Al4ZnNi (111) (space group I41/amd), NSP calculation; r²SCAN; surface energy per unit area 1.44 J m-2
Ga41Mo8 (10-10) (space group R-3); r²SCAN; surface energy per unit area 0.99 J m-2
Co2Sc5 (311) (space group C2/c), NSP calculation; r²SCAN; surface energy per unit area 1.37 J m-2
A15 SnZr3 (110) (space group Pm-3n); r²SCAN; surface energy per unit area 1.66 J m-2
TiZn2Ga (space group P4/mmm), (221) surface; r²SCAN; surface energy per unit area 1.81 J m-2
NbHfC2 (01-15) (space group R3m); r²SCAN; surface energy per unit area 2.20 J m-2
Mo7WZr4O32 (1-10) (space group P1); r²SCAN; surface energy per unit area 0.73 J m-2
Fe7Ni5 (space group Cmmm), (041) surface; r²SCAN; surface energy per unit area 2.45 J m-2
ThSi2-type YSi2 (105) (space group I41/amd); r2SCAN+rVV10; surface energy per unit area 0.73 J m-2
cubic Laves phase Ir2Tm (100); r²SCAN; surface energy per unit area 2.17 J m-2
Cd5OS4 (310) (space group I-4); r2SCAN+rVV10; surface energy per unit area 0.76 J m-2
Mn2CuO5 (100) (space group C2/c); r2SCAN+U+rVV10; surface energy per unit area 1.20 J m-2
Bi3Sr5 (10-12) (space group P63/mcm); r2SCAN+rVV10; surface energy per unit area 0.63 J m-2
Mn3Ag4O8 (02-21) (space group R32); r2SCAN+U (remark: may be polar); surface energy per unit area 1.30 J m-2
TiHf2N (103) (space group Immm); r2SCAN+rVV10; surface energy per unit area 2.17 J m-2
ThMn2Co3 (space group P6/mmm), (11-22) surface; r²SCAN; surface energy per unit area 1.90 J m-2